DFT results

Gd4Au2O9 (No. 60), compare: elements | RPBE | DFT-RPBE band gap energy Eg: 2.07 eV
CdInAsS (No. 160), compare: mixture | RPBE | DFT-RPBE band gap energy Eg: 0.00 eV
TmZnSn2 (No. 129), compare: mixture | RPBE (remark: 4f levels left out) | DFT-RPBE band gap energy Eg: 0.00 eV